At the DFT (PBEsol) level, tetragonal Ba3Lu2O6 (space group I4/mmm) shows a lowest optical phonon at the zone centre (negative if imaginary) of 50.52 cm⁻¹, a mean electronic relative permittivity of 4.328, a long-wavelength refractive index (mean over directions) of 2.080 and a birefringence (extraordinary less ordinary index) of 0.065.
According to DFT-LDA, rhombohedral Bi4Se2S (space group R-3m) (at 1.5 GPa) has a lowest optical phonon at the zone centre (negative if imaginary) of 36.95 cm⁻¹.